Computed values

| Compound | Space group | Method | Result |
|---|---|---|---|
| Na3HfV2S6 | C2/m | r2SCAN + spin-orbit coupling | orbital moment per V atom for M ∥ [1 0.12 0.90] -0.032 μB; orbital moment per V atom for M ∥ [−0.19 1 −0.30] -0.026 μB |
| C$_2$Cr$_4$GeZn | P-6m2, #187 | r2SCAN + spin-orbit coupling | orbital contribution to the Ge magnetic moment with spins oriented along the c axis 0.004 μB; m$_L$(Ge) with spins along the a direction 0.000 μB |
| MgCo2IrC | P4/mmm | r2SCAN + spin-orbit coupling | orbital contribution to the Co magnetic moment with spins oriented along the c axis 0.009 μB; orbital contribution to the C magnetic moment with spins oriented along the c axis 0.006 μB; m$_L$(Co) with spins along the a direction 0.032 μB; m$_L$(C) with spins along the a direction -0.001 μB |
| CoIrNiRh | R3m, #160 | r2SCAN + spin-orbit coupling | m$_L$(Rh) with spins along the a direction 0.035 μB; m$_L$(Ir) with spins along the a direction 0.040 μB |
| CoCu$_2$Sc$_8$ | C2/m, #12 | r2SCAN + spin-orbit coupling | orbital moment per Co atom for M ∥ [0.13 0 1] 0.044 μB |
| LiCrS2 | P-3m1 | r2SCAN + spin-orbit coupling | m$_L$(Cr) with spins along the a direction -0.015 μB; orbital moment per Cr atom for M ∥ [0.50 1 −0.10] -0.015 μB |
| HLiO$_7$P$_2$V | P-1, #2 | r2SCAN + spin-orbit coupling | orbital moment per V atom for M ∥ [−0.35 1 −0.31] -0.027 μB |
| Fe$_4$MnPd$_{15}$ | P4/mmm, #123 | r2SCAN + spin-orbit coupling | orbital contribution to the Mn magnetic moment with spins oriented along the c axis 0.013 μB; m$_L$(Mn) with spins along the a direction 0.013 μB |
| Co$_4$PdPt$_5$ | P4/mmm, #123 | r2SCAN + spin-orbit coupling | orbital contribution to the Pd magnetic moment with spins oriented along the c axis 0.020 μB; m$_L$(Pd) with spins along the a direction -0.005 μB |
| Ir$_3$Ni | Cmmm, #65 | r2SCAN + spin-orbit coupling | Ni orbital magnetic moment (spin quantization axis along b) 0.035 μB; orbital contribution to the Ni magnetic moment with spins oriented along the c axis 0.017 μB |
| FeMnNbTi | P4mm, #99 | r2SCAN + spin-orbit coupling | m$_L$(Fe) with spins along the a direction 0.021 μB |
| GeMn$_3$Sn$_2$ | P6/mmm, #191 | r2SCAN + spin-orbit coupling | orbital contribution to the Mn magnetic moment with spins oriented along the c axis 0.020 μB; m$_L$(Mn) with spins along the a direction 0.021 μB |
| CuFeSi$_2$Y | I-4m2, #119 | r2SCAN + spin-orbit coupling | Fe orbital magnetic moment (spin quantization axis along [110]) 0.052 μB; orbital contribution to the Fe magnetic moment with spins oriented along the c axis 0.052 μB |
| In$_2$Pt$_9$Rh | P4/mmm, #123 | r2SCAN + spin-orbit coupling | orbital contribution to the Rh magnetic moment with spins oriented along the c axis -0.002 μB; m$_L$(Rh) with spins along the a direction 0.053 μB |
| CuMnSe$_2$ | P-42m, #111 | r2SCAN + spin-orbit coupling | orbital contribution to the Mn magnetic moment with spins oriented along the c axis 0.024 μB; orbital contribution to the Se magnetic moment with spins oriented along the c axis 0.016 μB; m$_L$(Mn) with spins along the a direction 0.020 μB; m$_L$(Se) with spins along the a direction 0.014 μB |
| FeRh$_2$Si | I4/mmm, #139 | r2SCAN + spin-orbit coupling | orbital contribution to the Rh magnetic moment with spins oriented along the c axis 0.025 μB; orbital contribution to the Fe magnetic moment with spins oriented along the c axis 0.057 μB; m$_L$(Rh) with spins along the a direction 0.022 μB; m$_L$(Fe) with spins along the a direction 0.054 μB |
| FePd$_4$ | I4/m, #87 | r2SCAN + spin-orbit coupling | orbital contribution to the Fe magnetic moment with spins oriented along the c axis 0.067 μB; orbital contribution to the Pd magnetic moment with spins oriented along the c axis 0.035 μB; m$_L$(Fe) with spins along the a direction 0.067 μB |
| F$_6$WZn | R-3, #148 | r2SCAN + spin-orbit coupling | orbital contribution to the W magnetic moment with spins oriented along the c axis -0.233 μB; orbital contribution to the F magnetic moment with spins oriented along the c axis 0.005 μB; m$_L$(W) with spins along the a direction -0.398 μB; m$_L$(F) with spins along the a direction -0.004 μB |
| elpasolite Cl$_6$Cs$_2$MoNa | - | r2SCAN + spin-orbit coupling | orbital contribution to the Cl magnetic moment with spins oriented along the c axis 0.002 μB; m$_L$(Cl) with spins along the a direction 0.002 μB |
| FePt$_6$Rh$_2$ | P4$_2$/mnm, #136 | r2SCAN + spin-orbit coupling | orbital contribution to the Fe magnetic moment with spins oriented along the c axis 0.055 μB; orbital contribution to the Rh magnetic moment with spins oriented along the c axis 0.018 μB; Fe orbital magnetic moment (spin quantization axis along [110]) 0.067 μB; Rh orbital magnetic moment (spin quantization axis along [110]) 0.033 μB |
| InPd$_9$V$_2$ | P4/mmm, #123 | r2SCAN + spin-orbit coupling | orbital contribution to the V magnetic moment with spins oriented along the c axis 0.003 μB; m$_L$(V) with spins along the a direction 0.007 μB |
| AsCo$_2$PSr | I4mm, #107 | r2SCAN + spin-orbit coupling | orbital contribution to the Co magnetic moment with spins oriented along the c axis 0.013 μB |
| MnMoSi$_2$Y | I-4m2, #119 | r2SCAN + spin-orbit coupling | orbital contribution to the Mn magnetic moment with spins oriented along the c axis 0.027 μB; m$_L$(Y) with spins along the a direction -0.007 μB; m$_L$(Mo) with spins along the a direction 0.011 μB; m$_L$(Mn) with spins along the a direction 0.018 μB |
| Co$_2$GaHf$_2$ | P4/mbm, #127 | r2SCAN + spin-orbit coupling | orbital contribution to the Hf magnetic moment with spins oriented along the c axis -0.001 μB; m$_L$(Hf) with spins along the a direction 0.004 μB |
| Fe$_2$PtW | I-4m2, #119 | r2SCAN + spin-orbit coupling | orbital contribution to the W magnetic moment with spins oriented along the c axis 0.057 μB; orbital contribution to the Pt magnetic moment with spins oriented along the c axis -0.002 μB; m$_L$(W) with spins along the a direction 0.001 μB; m$_L$(Pt) with spins along the a direction 0.021 μB |
| Co$_8$HfMnTi$_2$ | R3m, #160 | r2SCAN + spin-orbit coupling | orbital contribution to the Mn magnetic moment with spins oriented along the c axis 0.012 μB; m$_L$(Hf) with spins along the a direction -0.025 μB; m$_L$(Mn) with spins along the a direction 0.014 μB |
| Zn4MnTe5 | I-4 | r2SCAN + spin-orbit coupling | orbital contribution to the Mn magnetic moment with spins oriented along the c axis 0.024 μB; m$_L$(Mn) with spins along the a direction 0.025 μB |
| CrGeS$_3$ | R-3, #148 | r2SCAN + spin-orbit coupling | orbital contribution to the Cr magnetic moment with spins oriented along the c axis -0.017 μB; m$_L$(Cr) with spins along the a direction -0.015 μB |
| Nb3CrGa2C2 | P3m1 | r2SCAN + spin-orbit coupling | orbital contribution to the Cr magnetic moment with spins oriented along the c axis -0.002 μB; m$_L$(Cr) with spins along the a direction -0.004 μB |
| Ga$_2$Mn$_5$Si | I4/mmm, #139 | r2SCAN + spin-orbit coupling | orbital contribution to the Ga magnetic moment with spins oriented along the c axis -0.001 μB; m$_L$(Ga) with spins along the a direction -0.002 μB |
| IrMnO$_6$Zn | P-31c, #163 | r2SCAN + spin-orbit coupling | orbital moment per Mn atom for M ∥ [0.21 0 1] -0.019 μB; orbital moment per Ir atom for M ∥ [0.21 0 1] -0.021 μB; orbital moment per O atom for M ∥ [0.21 0 1] 0.011 μB; Mn orbital magnetic moment (spin quantization axis along [120]) -0.018 μB; Ir orbital magnetic moment (spin quantization axis along [120]) 0.005 μB; O orbital magnetic moment (spin quantization axis along [120]) 0.011 μB |
| FeNi6As | P4/mmm | r2SCAN + spin-orbit coupling | orbital contribution to the Fe magnetic moment with spins oriented along the c axis 0.051 μB; m$_L$(Fe) with spins along the a direction 0.050 μB |